Ta3Pd in Pm-3n, no. 223 was studied in DFT (LDA), where its DOS near E_F (about ±0.2 eV) equals 1.061 states/eV per atom, its Hill shear modulus equals 97.55 GPa, its polycrystalline Young's modulus (Hill) equals 257.1 GPa, its single-crystal elastic constant C11 equals 450.2 GPa, its single-crystal elastic constant C12 equals 127.8 GPa and its single-crystal elastic constant C44 equals 68.84 GPa.